{"formula": "wurtzite AsIn(10-10) surface", "sg": "P6_3mc", "case": "3.7 Å film", "xc": "PBE+D3(BJ)", "conduction band minimum below the vacuum level [eV]": 3.6, "measured": "AsIn (F-43m): electron affinity = 4.9 eV (300 K)"}
{"formula": "Cs3F2H(001) surface", "sg": "Immm", "case": "12.8 Å film", "xc": "PBEsol", "conduction band minimum below the vacuum level [eV]": 0.7}
{"formula": "AlSb(110) surface", "case": "8.7 Å film", "xc": "HSE06+D3(BJ)", "conduction band minimum below the vacuum level [eV]": 4.0, "measured": "electron affinity = 3.65 eV (single crystal, (110) face, photoelectric threshold minus gap)"}
{"formula": "Ge2S5Sc2", "sg": "P-3m1", "case": "atomically thin sheet, 1 layer", "xc": "LAK", "conduction band minimum below the vacuum level [eV]": 4.8}
{"formula": "AuNaO2(100) surface", "sg": "C2/m", "case": "11.9 Å film", "xc": "PBE0@PBE", "conduction band minimum below the vacuum level [eV]": 3.9}
{"formula": "alpha-AgGaO2", "sg": "R-3m", "case": "(11-20) surface, 4.5 Å film", "xc": "LDA", "conduction band minimum below the vacuum level [eV]": 4.9}
{"formula": "chalcopyrite CdSnAs2", "sg": "I-42d", "case": "(110) surface, 8.7 Å film", "xc": "PBEsol", "conduction band minimum below the vacuum level [eV]": 4.4, "measured": "CdSnAs2 (I-42d): electron affinity = 4.9 eV"}
{"formula": "ordered Ba0.5Sr0.5F2(100) surface", "sg": "Pmn2_1", "case": "8.0 Å film", "xc": "PBE", "conduction band minimum below the vacuum level [eV]": 1.1}
{"formula": "NaBiS2", "sg": "Fdd2", "case": "(100) surface, 8.1 Å film", "xc": "PBE", "conduction band minimum below the vacuum level [eV]": 3.1}
{"formula": "ordered Sn0.5Si0.5C(10-10) surface", "sg": "P6_3mc", "case": "5.8 Å film", "xc": "HSE06@PBE", "conduction band minimum below the vacuum level [eV]": 4.0}
{"formula": "alpha-quartz O2Si(0001) surface", "sg": "P3_121", "case": "7.3 Å film", "xc": "PBE", "conduction band minimum below the vacuum level [eV]": 4.5, "measured": "O2Si (amorphous): electron affinity = 0.9 eV (300 K, approximate)"}
{"formula": "MoW3Te8", "case": "sheet", "xc": "HSE06", "conduction band minimum below the vacuum level [eV]": 3.3}